We ran r2SCAN on Pb substituting for Ti at the I2 intrinsic stacking fault on (0001) in Ti (titanium) (P63/mmc) (remark: not checked against measurements; this method probably overstates the magnetism) and found that its segregation energy at the site closest to the fault plane (negative = bound) is -0.533 eV.
We ran LAK on r2SCAN geometries on an O atom (bonded to 2 Ga and 1 Zn at 1.82 to 2.18 Å) in non-crystalline In–Ga–Zn oxide with [In]:[Ga]:[Zn] = 3:2:1 (defect-free, melt-quenched sample 5) (remark: such values missed their lab check; a learned potential made the glass) and found that its ¹⁷O quadrupole coupling C_Q (eQV_zz/h) is 4.50 MHz.
When one H2O molecule in amorphous Na2Si2O5 network (at one cell's bottleneck, in a ring of 1 Na, 6 Si and 7 O atoms, centred 1.18 Å from the nearest atom of the undisturbed glass, closest contact H to O 1.43 Å, at the transition state) is calculated with r2SCAN+rVV10 (remark: a learned potential made the glass; bonds of the glass change; for the intact gas, which may also react with the glass; one of the path's saddles is unconfirmed, so the barrier may be too low; a lower path may be missing), the highest harmonic frequency from the guest-only partial Hessian is 3750 1/cm, the 2nd highest harmonic normal-mode frequency of the gas species with the glass network fixed is 2320 1/cm, the 3rd highest guest harmonic frequency in the frozen-host approximation is 1650 1/cm, the 4th highest harmonic frequency of the guest (host atoms fixed) is 1110 1/cm, the 5th highest harmonic frequency of the guest (host atoms fixed) is 790 1/cm and the 6th highest harmonic frequency of the guest (host atoms fixed) is 520 1/cm.
We ran HSE06 on r2SCAN+rVV10 geometries on O-deficient, Er-doped monoclinic ZrO2 (P21/c), 6.25% of cation sites holding Er and 1.56% of O sites empty for charge neutrality (epitaxially strained to the (001) plane of the polar phase at -2% biaxial strain, in its own lowest-energy orientation, single Zr30Er2O63 SQS) (remark: not checked against measurements) and found that its energy difference from the polar Pca2_1 film, E − E_film(Pca2_1) is -36.4 meV per formula unit.
When the etch step *HfF2 + HF(g) → *HfF2-F + H (on 1 O), where F is shared with Hf (HF splitting its H-F bond; once the site has reacted with 2 HF) on HfO2(001) (monoclinic phase, bare surface) (simulation cell with a 1.06 nm² cross-section parallel to the surface) is calculated with r2SCAN+rVV10 (remark: the product is barely a minimum; the surface is metastable, as it has a lower form), the Hf-F distance of the newly formed bond in the product is 2.22 angstrom.
We ran r2SCAN on HSE06 geometries on the S–F complex (SO–FO) in α-quartz silica (P3221) (charge 0, spin 1/2, about C1 symmetry, nucleus: F with 1 Si at 1.58 Å, part of the defect, 2.88 Å from the atom with the most spin) (remark: this charge is never the stable one) and found that its net spin within the atom's Voronoi cell is 0.001 electrons.
When one H2S molecule on free-standing graphene with a six-atom hole (one ring) is calculated with HSE06-D3(BJ) on r2SCAN+rVV10 geometries (remark: r2SCAN+rVV10 missed its lab check on the few such cases measured; one such state, which may not be the lowest), the reaction energy for dissociative chemisorption from the gas phase is -9.72 eV.
We ran r2SCAN+rVV10 on an unsupported (101) nanosheet comprising 6 cationic layers of t-ZrO2 (P42/nmc) (Miller-indexed on a 3.6 × 3.6 × 5.2 Å cell, no adsorbates, 1 La and 1 F on Zr and O sites respectively per 45 Å² cell in the outermost cation layer) (remark: not checked against measurements) and found that its La doping energy relative to hexagonal La2O3 and HF as reactants and monoclinic ZrO2 and H2O as products is -2.761 eV per La and its Δ(E_vac,near − E_vac,far) on doping (faces near to and far from the dopants) is -0.42 eV.
We ran PBEsol on HSE06 geometries on the Si–N complex (SiGa–NAs) in ZB gallium arsenide (charge 0, spin 1/2, about Cs symmetry, nucleus: Ga with 4 As at 2.44 to 2.51 Å, 4.3 Å from the atom with the most spin, mean of 2 alike) (remark: this charge is never the stable one; probably depends on the cell's size) and found that its net spin within the atom's Voronoi cell is 0.025 electrons.
When a Re-for-Si substitution (ReSi) in zinc-blende Si0.5Ge0.5 (F-43m) (an ordered alloy, charge 0, spin 1/2, about D2d symmetry, nucleus: Si with 4 Ge at 2.40 Å, 7.85 Å from the atom with the most spin, mean of 4 alike) is calculated with DD-PBE0 on HSE06 geometries (remark: the isotropic part lacks core polarization), the isotropic hyperfine constant a(²⁹Si) is 1.48 MHz and the axial spin-dipolar term b of the ²⁹Si A-tensor (A∥ = a_iso + 2b) is 0.13 MHz.
When an In atom (bonded to 6 O; to 5 O without the defect; 2.98 Å from the defect) at an O vacancy (charge +2; the missing O was bonded to 2 In and 1 Zn; nearest metals Zn at 2.2 Å, In at 2.3 Å, In at 2.4 Å, Zn at 2.7 Å and In at 3.0 Å) in non-crystalline In–Ga–Zn oxide with [In]:[Ga]:[Zn] = 3:1:2 is calculated with LAK on r2SCAN geometries (remark: such values missed their lab check, which had only other elements; a learned potential made the glass; includes a lasting rearrangement of the glass), the ¹¹⁵In nuclear quadrupole coupling constant (C_Q) is 109 MHz.
We ran PBEsol on rescaled r2SCAN geometries on S trapped at a vacancy of W in WSi2 (I4/mmm) (S next to 5 Si, including the vacancy's formation, S taken from S2 gas, removed W referred to the pure element) (remark: not checked against measurements; vacancy energies converge slowly with the cell's size in this crystal) and found that its solution energy E_sol excluding zero-point energy is 3.96 eV and its energy of dissolution (r2SCAN ZPVE included) is 3.99 eV.